CuAu-ordered GaCuS<sub>2</sub> [No. 115] by AMSET without the carriers' screening of phonons (r²SCAN's bands fitted to HSE06's, with spin-orbit coupling) => n-type carrier mobility at 600 K computed with AMSET 136 cm2/V·s, n-type PF_max at 600 K calculated with AMSET 6.1 μW/(cm K²), Seebeck coefficient calculated with AMSET at 600 K and an electron concentration of 10¹⁹ cm⁻³ -195 μV/K, zT_max (n-type, 600 K, assumed κ<sub>lat</sub>) 0.29, AMSET-calculated n-type mobility at 600 K along the axis with the second-highest mobility 142 cm2/V·s, inverse electron lifetime due to polar phonons in the impurity-free crystal at 600 K 53.8 per ps
cubic ordered GaSb<sub>0.25</sub>As<sub>0.75</sub> [No. 215] by AMSET without the carriers' screening of phonons (r²SCAN's bands fitted to HSE06's, with spin-orbit coupling) => n-type carrier mobility at 600 K computed with AMSET 1943 cm2/V·s, Seebeck coefficient calculated with AMSET at 600 K and an electron concentration of 10¹⁹ cm⁻³ -107 μV/K, AMSET-calculated n-type mobility at 600 K along the axis with the second-highest mobility 1943 cm2/V·s, inverse electron lifetime due to polar phonons in the impurity-free crystal at 600 K 9.7 per ps, relative contribution of polar optical phonons to electron scattering in the pure crystal at 600 K 91 %, electron conductivity σ<sub>n</sub> at 600 K (10¹⁹ electrons/cm³, AMSET) 1117 S/cm
CuAu-ordered InAlAs2 [P-4m2] by AMSET without the carriers' screening of phonons (r²SCAN's bands fitted to HSE06's, with spin-orbit coupling) => n-type carrier mobility at 600 K computed with AMSET 641 cm2/V·s, Seebeck coefficient calculated with AMSET at 600 K and an electron concentration of 10¹⁹ cm⁻³ -132 μV/K, AMSET-calculated n-type mobility at 600 K along the axis with the second-highest mobility 761 cm2/V·s, inverse electron lifetime due to polar phonons in the impurity-free crystal at 600 K 23.0 per ps, relative contribution of polar optical phonons to electron scattering in the pure crystal at 600 K 95 %, electron conductivity σ<sub>n</sub> at 600 K (10¹⁹ electrons/cm³, AMSET) 557 S/cm
monoclinic ZrAgKTe<sub>3</sub> [No. 11] by AMSET without the carriers' screening of phonons (r²SCAN's bands fitted to HSE06's, with spin-orbit coupling) => n-type carrier mobility at 600 K computed with AMSET 14 cm2/V·s, n-type PF_max at 600 K calculated with AMSET 4.7 μW/(cm K²), Seebeck coefficient calculated with AMSET at 600 K and an electron concentration of 10¹⁹ cm⁻³ -340 μV/K, zT_max (n-type, 600 K, assumed κ<sub>lat</sub>) 0.24, AMSET-calculated n-type mobility at 600 K along the axis with the second-highest mobility 11 cm2/V·s, inverse electron lifetime due to polar phonons in the impurity-free crystal at 600 K 201.7 per ps
rhombohedral Bi<sub>2</sub>Te<sub>2</sub>S [No. 166], temperature: 600, bands: hse06, carriers: electrons, doping: 19 by AMSET without the carriers' screening of phonons (r²SCAN's bands fitted to HSE06's, without spin-orbit coupling) => n-type carrier mobility at 600 K computed with AMSET 200 cm2/V·s, AMSET-calculated n-type mobility at 600 K along the axis with the second-highest mobility 235 cm2/V·s, relative contribution of polar optical phonons to electron scattering in the pure crystal at 600 K 95 %, inverse electron lifetime due to polar phonons in the impurity-free crystal at 600 K 60.9 per ps, AMSET-calculated mobility at 600 K for an electron concentration of 10¹⁹ cm⁻³ 139 cm2/V·s, electron conductivity σ<sub>n</sub> at 600 K (10¹⁹ electrons/cm³, AMSET) 223 S/cm
monoclinic GaBeCuSe<sub>3</sub> [No. 8] by AMSET without the carriers' screening of phonons (r²SCAN's bands fitted to HSE06's, with spin-orbit coupling) => n-type carrier mobility at 600 K computed with AMSET 157 cm2/V·s, n-type PF_max at 600 K calculated with AMSET 11.8 μW/(cm K²), Seebeck coefficient calculated with AMSET at 600 K and an electron concentration of 10¹⁹ cm⁻³ -229 μV/K, zT_max (n-type, 600 K, assumed κ<sub>lat</sub>) 0.43, AMSET-calculated n-type mobility at 600 K along the axis with the second-highest mobility 157 cm2/V·s, inverse electron lifetime due to polar phonons in the impurity-free crystal at 600 K 45.4 per ps
triclinic CsSb<sub>2</sub>S<sub>4</sub> [No. 2] by AMSET without the carriers' screening of phonons (r²SCAN's bands fitted to HSE06's, with spin-orbit coupling) => n-type carrier mobility at 600 K computed with AMSET 7 cm2/V·s, n-type PF_max at 600 K calculated with AMSET 3.4 μW/(cm K²), Seebeck coefficient calculated with AMSET at 600 K and an electron concentration of 10¹⁹ cm⁻³ -365 μV/K, zT_max (n-type, 600 K, assumed κ<sub>lat</sub>) 0.18, AMSET-calculated n-type mobility at 600 K along the axis with the second-highest mobility 3 cm2/V·s, inverse electron lifetime due to polar phonons in the impurity-free crystal at 600 K 350.4 per ps
MgCdSeS [P3m1] by AMSET without the carriers' screening of phonons (r²SCAN's bands fitted to HSE06's, with spin-orbit coupling) => n-type carrier mobility at 600 K computed with AMSET 69 cm2/V·s, n-type PF_max at 600 K calculated with AMSET 3.1 μW/(cm K²), Seebeck coefficient calculated with AMSET at 600 K and an electron concentration of 10¹⁹ cm⁻³ -184 μV/K, zT_max (n-type, 600 K, assumed κ<sub>lat</sub>) 0.16, AMSET-calculated n-type mobility at 600 K along the axis with the second-highest mobility 69 cm2/V·s, inverse electron lifetime due to polar phonons in the impurity-free crystal at 600 K 120.9 per ps
monoclinic In<sub>3</sub>AsSe<sub>3</sub> [No. 8] by AMSET without the carriers' screening of phonons (r²SCAN's bands fitted to HSE06's, with spin-orbit coupling) => n-type carrier mobility at 600 K computed with AMSET 131 cm2/V·s, n-type PF_max at 600 K calculated with AMSET 3.7 μW/(cm K²), Seebeck coefficient calculated with AMSET at 600 K and an electron concentration of 10¹⁹ cm⁻³ -145 μV/K, zT_max (n-type, 600 K, assumed κ<sub>lat</sub>) 0.18, AMSET-calculated n-type mobility at 600 K along the axis with the second-highest mobility 138 cm2/V·s, inverse electron lifetime due to polar phonons in the impurity-free crystal at 600 K 96.3 per ps
trigonal AlGeTe<sub>3</sub> [No. 162] by AMSET without the carriers' screening of phonons (r²SCAN's bands fitted to HSE06's, with spin-orbit coupling) => n-type carrier mobility at 600 K computed with AMSET 50 cm2/V·s, n-type PF_max at 600 K calculated with AMSET 40.3 μW/(cm K²), Seebeck coefficient calculated with AMSET at 600 K and an electron concentration of 10¹⁹ cm⁻³ -427 μV/K, zT_max (n-type, 600 K, assumed κ<sub>lat</sub>) 1.17, AMSET-calculated n-type mobility at 600 K along the axis with the second-highest mobility 55 cm2/V·s, inverse electron lifetime due to polar phonons in the impurity-free crystal at 600 K 62.1 per ps
orthorhombic Tl<sub>2</sub>Li<sub>2</sub>GeTe<sub>4</sub> [No. 42] by AMSET without the carriers' screening of phonons (r²SCAN's bands fitted to HSE06's, with spin-orbit coupling) => n-type carrier mobility at 600 K computed with AMSET 11 cm2/V·s, n-type PF_max at 600 K calculated with AMSET 6.1 μW/(cm K²), Seebeck coefficient calculated with AMSET at 600 K and an electron concentration of 10¹⁹ cm⁻³ -367 μV/K, zT_max (n-type, 600 K, assumed κ<sub>lat</sub>) 0.28, AMSET-calculated n-type mobility at 600 K along the axis with the second-highest mobility 9 cm2/V·s, inverse electron lifetime due to polar phonons in the impurity-free crystal at 600 K 274.7 per ps
tetragonal ordered Mg<sub>0.5</sub>Cd<sub>0.5</sub>Te [No. 115] by AMSET without the carriers' screening of phonons (r²SCAN's bands fitted to HSE06's, with spin-orbit coupling) => n-type carrier mobility at 600 K computed with AMSET 108 cm2/V·s, n-type PF_max at 600 K calculated with AMSET 3.8 μW/(cm K²), Seebeck coefficient calculated with AMSET at 600 K and an electron concentration of 10¹⁹ cm⁻³ -167 μV/K, zT_max (n-type, 600 K, assumed κ<sub>lat</sub>) 0.19, AMSET-calculated n-type mobility at 600 K along the axis with the second-highest mobility 112 cm2/V·s, inverse electron lifetime due to polar phonons in the impurity-free crystal at 600 K 93.6 per ps
tetragonal BeCdSe<sub>2</sub> [No. 122], temperature: 600, bands: hse06, carriers: electrons, doping: 19 by AMSET without the carriers' screening of phonons (r²SCAN's bands fitted to HSE06's, with spin-orbit coupling) => n-type carrier mobility at 600 K computed with AMSET 81 cm2/V·s, AMSET-calculated n-type mobility at 600 K along the axis with the second-highest mobility 83 cm2/V·s, relative contribution of polar optical phonons to electron scattering in the pure crystal at 600 K 97 %, inverse electron lifetime due to polar phonons in the impurity-free crystal at 600 K 101.5 per ps, AMSET-calculated mobility at 600 K for an electron concentration of 10¹⁹ cm⁻³ 63 cm2/V·s, electron conductivity σ<sub>n</sub> at 600 K (10¹⁹ electrons/cm³, AMSET) 101 S/cm
monoclinic In<sub>2</sub>BaAs<sub>2</sub> [No. 10], temperature: 600, carriers: electrons, doping: 19 by AMSET, without screening, in r²SCAN with spin-orbit coupling => n-type carrier mobility at 600 K computed with AMSET 198 cm2/V·s, Seebeck coefficient calculated with AMSET at 600 K and an electron concentration of 10¹⁹ cm⁻³ -158 μV/K, n-type PF_max at 600 K calculated with AMSET 5.7 μW/(cm K²)
monoclinic ThK<sub>2</sub>S<sub>3</sub> [No. 12] by AMSET without the carriers' screening of phonons (r²SCAN's bands fitted to HSE06's, with spin-orbit coupling) => n-type carrier mobility at 600 K computed with AMSET 4 cm2/V·s, n-type PF_max at 600 K calculated with AMSET 3.6 μW/(cm K²), Seebeck coefficient calculated with AMSET at 600 K and an electron concentration of 10¹⁹ cm⁻³ -436 μV/K, zT_max (n-type, 600 K, assumed κ<sub>lat</sub>) 0.19, AMSET-calculated n-type mobility at 600 K along the axis with the second-highest mobility 4 cm2/V·s, inverse electron lifetime due to polar phonons in the impurity-free crystal at 600 K 509.6 per ps
hexagonal CuKTe [No. 194] by AMSET without the carriers' screening of phonons (r²SCAN's bands fitted to HSE06's, with spin-orbit coupling) => n-type carrier mobility at 600 K computed with AMSET 84 cm2/V·s, n-type PF_max at 600 K calculated with AMSET 3.8 μW/(cm K²), Seebeck coefficient calculated with AMSET at 600 K and an electron concentration of 10¹⁹ cm⁻³ -188 μV/K, zT_max (n-type, 600 K, assumed κ<sub>lat</sub>) 0.20, AMSET-calculated n-type mobility at 600 K along the axis with the second-highest mobility 103 cm2/V·s, inverse electron lifetime due to polar phonons in the impurity-free crystal at 600 K 103.0 per ps
orthorhombic Bi<sub>2</sub>SeS<sub>2</sub> [No. 62], temperature: 600, bands: hse06, carriers: electrons, doping: 19 by AMSET without the carriers' screening of phonons (r²SCAN's bands fitted to HSE06's, with spin-orbit coupling) => n-type carrier mobility at 600 K computed with AMSET 16 cm2/V·s, AMSET-calculated n-type mobility at 600 K along the axis with the second-highest mobility 11 cm2/V·s, relative contribution of polar optical phonons to electron scattering in the pure crystal at 600 K 97 %, inverse electron lifetime due to polar phonons in the impurity-free crystal at 600 K 199.9 per ps, AMSET-calculated mobility at 600 K for an electron concentration of 10¹⁹ cm⁻³ 16 cm2/V·s, electron conductivity σ<sub>n</sub> at 600 K (10¹⁹ electrons/cm³, AMSET) 25 S/cm
chalcopyrite InAgTe<sub>2</sub> by AMSET without the carriers' screening of phonons (r²SCAN's bands fitted to HSE06's, with spin-orbit coupling) => n-type carrier mobility at 600 K computed with AMSET 503 cm2/V·s, Seebeck coefficient calculated with AMSET at 600 K and an electron concentration of 10¹⁹ cm⁻³ -114 μV/K, AMSET-calculated n-type mobility at 600 K along the axis with the second-highest mobility 492 cm2/V·s, inverse electron lifetime due to polar phonons in the impurity-free crystal at 600 K 30.9 per ps, relative contribution of polar optical phonons to electron scattering in the pure crystal at 600 K 93 %, electron conductivity σ<sub>n</sub> at 600 K (10¹⁹ electrons/cm³, AMSET) 446 S/cm
rhombohedral CdMgTeSe [No. 160] by AMSET without the carriers' screening of phonons (r²SCAN's bands fitted to HSE06's, with spin-orbit coupling) => n-type carrier mobility at 600 K computed with AMSET 95 cm2/V·s, n-type PF_max at 600 K calculated with AMSET 3.7 μW/(cm K²), Seebeck coefficient calculated with AMSET at 600 K and an electron concentration of 10¹⁹ cm⁻³ -175 μV/K, zT_max (n-type, 600 K, assumed κ<sub>lat</sub>) 0.19, AMSET-calculated n-type mobility at 600 K along the axis with the second-highest mobility 94 cm2/V·s, inverse electron lifetime due to polar phonons in the impurity-free crystal at 600 K 97.8 per ps